Computed values

r²SCAN run on WNi3 (Pm-3n, no. 223), Ni-site Pt, x_Pt = 16.7% finished: a-axis length = 4.642 Å, doped-site bond distance d_avg, averaged over the 14 nearest neighbours = 2.707 Å, per-atom volume change ΔV/V0 = 6.250 %
r²SCAN run on YZr4N4 (I4/m), P substituting for N, 1 in 16 finished: a-axis length = 7.494 Å, length of lattice vector c = 4.622 Å, doped-site bond distance d_avg, averaged over the 6 nearest neighbours = 2.472 Å, per-atom volume change ΔV/V0 = 2.941 %
r²SCAN run on Ca5Pd2 (P-1, no. 2), Ca-site Ta (4-fold site), substituted fraction x = 1/20 finished: a-axis length = 6.624 Å, lattice constant b = 7.595 Å, length of lattice vector c = 8.915 Å, doped-site bond distance d_avg, averaged over the 4 nearest neighbours = 2.614 Å, per-atom volume change ΔV/V0 = -2.169 %
HSE06 run on Sr2TeH2 (C2/m, no. 12) finished: a-axis length = 4.163 Å, length of lattice vector c = 13.05 Å, density ρ = 4.479 g cm⁻³, average nearest-neighbour interatomic distance = 2.689 Å, Te–neighbour distance averaged over the 20 closest atoms = 3.782 Å
r²SCAN run on ScAg8 (I4/mmm, no. 139) finished: a-axis length = 8.754 Å, length of lattice vector c = 4.159 Å, density ρ = 9.461 g cm⁻³, average nearest-neighbour interatomic distance = 2.909 Å, minimum nearest-neighbour distance = 2.905 Å
PBEsol run on NiCuTe (F-43m) finished: a-axis length = 5.785 Å, density ρ = 8.570 g cm⁻³, average nearest-neighbour interatomic distance = 2.505 Å, minimum nearest-neighbour distance = 2.505 Å
r²SCAN run on Nb3Ni (Pm-3n, no. 223), Ni-site Pt, substituted fraction x = 1/8 finished: a-axis length = 5.084 Å, doped-site bond distance d_avg, averaged over the 12 nearest neighbours = 2.878 Å, per-atom volume change ΔV/V0 = 0.834 %
r²SCAN run on BiSb3Se6 (P2_1/m, no. 11) finished: a-axis length = 11.94 Å, lattice constant b = 4.059 Å, length of lattice vector c = 12.68 Å